| Formula | Symmetry | Functional | Remark | Electron effective mass [m_e] |
|---|---|---|---|---|
| WMoSeTe₃ | Pm, No. 6 | rev-vdW-DF2 | doubtful | 0.53 |
| HfZrTi₆O₁₆ | P1, No. 1 | revTPSS | - | 0.73 |